Computed values

formula, space group, case, method, remark, result
Sr4N2BrI, R-3m, "neutral Sr interstitial, 32-atom cell", AM05, -, total magnetic moment per cell 1.986 Bohr magnetons; max. atomic spin moment m_s 0.231 Bohr magnetons
Cs₂TlTiCl₆, R3̄, "neutral thallium self-interstitial, 30 atoms per supercell", TASK, -, total magnetic moment per cell 4 Bohr magnetons; max. atomic spin moment m_s 1.429 Bohr magnetons
wurtzite CdTe, P6₃mc, "iron incorporated on the cadmium sublattice, 1 of 18 replaced", DFT-PBEsol, -, total magnetic moment per cell 4 Bohr magnetons; max. atomic spin moment m_s 3.183 Bohr magnetons
Ga₆AlN₇, Cm, "neutral gallium vacancy (site 3 of 6), 28 atoms per supercell", DFT-r2SCAN, -, total magnetic moment per cell 3 Bohr magnetons; max. atomic spin moment m_s 0.597 Bohr magnetons
MgCu₂SiS₄, Pmn2₁, "manganese incorporated on the copper sublattice, 1 of 8 replaced", DFT-PBEsol, -, total magnetic moment per cell 4 Bohr magnetons; max. atomic spin moment m_s 3.320 Bohr magnetons
delafossite CuAlO₂, R3̄m, "tungsten incorporated on the aluminum sublattice, 1 of 13 replaced", vdW-DF2, -, total magnetic moment per cell 3 Bohr magnetons; max. atomic spin moment m_s 2.132 Bohr magnetons
SrPS₃, P2₁/c, "tin incorporated on the phosphorus sublattice, 25% Sn doping", rMGGAC, -, total magnetic moment per cell 1 Bohr magnetons; max. atomic spin moment m_s 0.115 Bohr magnetons
LiSc₂RuO₆, P2₁/c, "zirconium incorporated on the scandium sublattice, 1 of 8 replaced", optB88-vdW, not the ground state, total magnetic moment per cell 11 Bohr magnetons; max. atomic spin moment m_s 1.763 Bohr magnetons
ordered Cd₀.₅Zn₀.₅S₀.₁₂₅Se₀.₈₇₅, P3m1, "neutral fluorine in an interstitial position, 48 atoms per supercell", DFT-PBEsol, doubtful, total magnetic moment per cell 0.212 Bohr magnetons; max. atomic spin moment m_s 0.038 Bohr magnetons
SiBiTe₃, -, "neutral silicon on the bismuth site in a sheet, 30 atoms per supercell", DFT-HSE06, doubtful, total magnetic moment per cell 1 Bohr magnetons
RbNaZnS2, C2/c, "Cu substituting for Zn, 1 in 6", DFT-r2SCAN, -, total magnetic moment per cell 1 Bohr magnetons; max. atomic spin moment m_s 0.428 Bohr magnetons
BiNbO4, I41/a, "neutral Nb-on-Bi antisite, 24-atom cell", TM, -, total magnetic moment per cell 1.999 Bohr magnetons; max. atomic spin moment m_s 1.362 Bohr magnetons